DFT results

When Al0.5In0.5N (alloy, wurtzite, P63mc) is measured, the optical gap is 2.56 eV (film, sputtered on sapphire, degenerate n-type 10^20-10^21 cm-3, Burstein-Moss shifted). Within DFT-PBEsol, InAlN2 (space group P3m1) is found to have a calculated minimum direct energy gap of 0.932 eV.

Within r²SCAN+D3(BJ), cristobalite-type BPO4 (space group I-4) (+1.5% biaxial strain parallel to (001)) is found to have a calculated minimum direct energy gap of 8.471 eV.